Calculated properties

N3NbTi2 (space group Immm, no. 71) by MACE-MPA-0 (machine-learned potential) => formation energy per atom -1.51 eV/atom
O6SnSr2Ti (space group I4/m, no. 87), uniaxially strained by +3% along [001] by DFT (PBE) (remark: doubtful) => harmonic average of the effective mass of holes over crystal directions 1.637 m_e
Ni by r2SCAN+rVV10 => electronic density of states near the Fermi level (within about 0.2 eV) 1.260 states/eV per atom, ⟨vF⟩ 3.468 10⁵ m/s, degree of spin polarisation around EF -77.38 %, shear modulus (VRH average) 109.5 GPa, polycrystalline Young's modulus (Hill) 282.8 GPa, elastic constant C11 318.2 GPa [experiment: shear modulus = 76 GPa (typical value), Young's modulus = 200 GPa (annealed), C11 = 251 GPa (fcc, single crystal)]
Co2RhAl (space group Immm) by DFT (PBEsol) => magnetic moment per atom 0.87 μB per atom
CdMg3Se6Zn2 (space group P31m, no. 157) by DFT (PBEsol) => me* 0.12 m_e
CrB-type CaSi (space group Cmcm) by TPSS => electronic density of states near the Fermi level (within about 0.2 eV) 0.447 states/eV per atom
Al2B2N3P (space group Pmm2, no. 25), P = 0.5 GPa by rev-vdW-DF2 => calculated energy gap 1.55 eV
BaCd2P2 (space group P-3m1, no. 164), +0.8% (0001) biaxial strain by DFT (PBE) => harmonic average of the effective mass of holes over crystal directions 0.163 m_e, E_strain 1.068 meV per atom, average in-plane stress (tensile positive) 0.837 GPa